Within r²SCAN+D4, cubic Laves phase lanthanum dialuminide is found to have an atomic volume of 22 Å³/atom.